DFT results

According to Boltzmann equation in PBEsol, AgCuCdSiTe4 (I-4, tetragonal) (temperature: 300) has a PBEsol-BTE ⟨κ_lat⟩ at room temperature of 2.45 W m-1 K-1, a PBEsol Boltzmann-transport lattice thermal conductivity κl along the lowest-κ direction at room temperature of 2.22 W m-1 K-1, a ratio of κph in the most conductive direction to that in the least conductive (300 K, Boltzmann equation, PBEsol) of 1.16, an average fractional linewidth Γ/ω at room temperature from the phonon BTE with PBEsol force constants of 2.65 % and a fraction of lattice thermal conductivity due to wave-like tunneling at room temperature from the Boltzmann transport equation with PBEsol of 3.09 %.